Compound	measured	Functional	Remark	Result
spinel Co3O4(111)/monoclinic ScAl3N4(010) [wurtzite (11-20)] heterojunction	-	r2SCAN+rVV10 with HSE06 band edges	-	valence-band edge of Co3O4 above that of ScAl3N4 0.21 eV; conduction-band edge of Co3O4 above that of ScAl3N4 -1.63 eV
rutile CoF2(100)/hexagonal LiO(10-12) heterojunction	-	r2SCAN+rVV10 with HSE06 band edges	-	valence-band edge of CoF2 above that of LiO 0.18 eV; conduction-band edge of CoF2 above that of LiO 0.79 eV
tetragonal ZnGeP2(100)/tetragonal WO3(001) heterojunction	-	r2SCAN+rVV10 with HSE06 band edges	-	valence-band edge of ZnGeP2 above that of WO3 1.10 eV; conduction-band edge of ZnGeP2 above that of WO3 1.30 eV
monoclinic V2O5(001)/rhombohedral MgPSe3(0001) heterojunction	-	r2SCAN+rVV10 with HSE06 band edges	-	valence-band edge of V2O5 above that of MgPSe3 -2.17 eV; conduction-band edge of V2O5 above that of MgPSe3 -2.34 eV
zircon-type CaCrO4(100)/trigonal CaZn2P2(0001) heterojunction	-	r2SCAN+rVV10 with HSE06 band edges	-	valence-band edge of CaCrO4 above that of CaZn2P2 -3.29 eV; conduction-band edge of CaCrO4 above that of CaZn2P2 -1.23 eV
Imma SiB3(010) on P-3m1 TiS2(0001)	-	r2SCAN+rVV10 with HSE06 band edges	-	valence-band edge of SiB3 above that of TiS2 -0.65 eV; conduction-band edge of SiB3 above that of TiS2 0.92 eV
orthorhombic PtGeSe(010)/tetragonal LaCuOS(001) heterojunction	-	r2SCAN+rVV10 with HSE06 band edges	-	valence-band edge of PtGeSe above that of LaCuOS 0.11 eV; conduction-band edge of PtGeSe above that of LaCuOS -1.85 eV
Fm-3m PbS(111) on R-3c Ga2O3(0001)	-	r2SCAN+rVV10 with HSE06 band edges	-	valence-band edge of PbS above that of Ga2O3 2.74 eV
R-3m NaLuS2(10-14) on Pm-3m BaSnO3(110)	-	r2SCAN+rVV10 with HSE06 band edges	-	valence-band edge of NaLuS2 above that of BaSnO3 2.09 eV; conduction-band edge of NaLuS2 above that of BaSnO3 2.75 eV
rhombohedral CaSnF6(01-12)/monoclinic InGa3N4(010) [wurtzite (11-20)] heterojunction	-	r2SCAN+rVV10 with HSE06 band edges	-	valence-band edge of CaSnF6 above that of InGa3N4 -4.29 eV; conduction-band edge of CaSnF6 above that of InGa3N4 1.49 eV
tetragonal ZnSnP2(110)/tetragonal ZnSnAs2(110) heterojunction	-	HSE06	not checked against measurements	valence-band edge of ZnSnP2 above that of ZnSnAs2 -0.45 eV; conduction-band edge of ZnSnP2 above that of ZnSnAs2 0.61 eV
tetragonal SnO(001)/rhombohedral KLaO2(10-14) heterojunction	-	r2SCAN+rVV10 with HSE06 band edges	-	valence-band edge of SnO above that of KLaO2 0.61 eV; conduction-band edge of SnO above that of KLaO2 -4.27 eV
orthorhombic Bi2S3(100)/monoclinic Cu2GeSe3(010) heterojunction	-	r2SCAN+rVV10 with HSE06 band edges	-	valence-band edge of Bi2S3 above that of Cu2GeSe3 -0.92 eV
F-43m AlSb(100) on F-43m InAs(100), fit 3	the interface of InAs with AlSb: valence band offset 0.11 eV (AlSb's edge is the higher, 300 K)	r2SCAN+rVV10	-	valence-band edge of AlSb above that of InAs 0.24 eV
tetragonal InGaP2(100) [zincblende (110)]/tetragonal AgInS2(110) heterojunction	-	r2SCAN+rVV10	not checked against measurements	valence-band edge of InGaP2 above that of AgInS2 0.30 eV; conduction-band edge of InGaP2 above that of AgInS2 0.90 eV
orthorhombic PtF4(110)/tetragonal Ga2Te5(100) heterojunction	-	r2SCAN+rVV10 with HSE06 band edges	-	valence-band edge of PtF4 above that of Ga2Te5 -1.03 eV; conduction-band edge of PtF4 above that of Ga2Te5 0.78 eV